Calculated properties

amorphous InGaZnO4 (cooled at 3 K/ps), Ga atom (bonded to 4 O; 2.59 Å from the defect) at interstitial H (charge -1; as a hydroxyl; nearest metals Zn at 2.2 Å, In at 2.6 Å, Ga at 2.6 Å, In at 2.7 Å and In at 2.8 Å) by DFT (r2SCAN) (remark: such values missed their lab check; a learned potential made the glass; metals trap two of the electrons, and in HSE06 such forms are almost never as stable as charge +1; includes a lasting rearrangement of the glass) -> ⁷¹Ga quadrupole coupling constant (C_Q) 13.3 MHz, quadrupole asymmetry parameter η 0.83